DFT results

formula & case & theory & remark & E(0/2-) - E$_{VBM}$ [eV] & ∂(ε(0/-2) − E$_{VBM}$)/∂P [meV/GPa] & d(E$_{C}$ − E$_{T}$)/dp, 0/-2 level [meV/GPa] \\
\hline
4H-SiC & Ga–F complex ($\mathrm{Ga_{Si}}$–$\mathrm{F_{i}}$), energetically preferred configuration in each charge state & r2SCAN & the pair may not be bound; its two charges lie on unlike sites or axes; not checked against measurements & 0.93 & -2 & 5 \\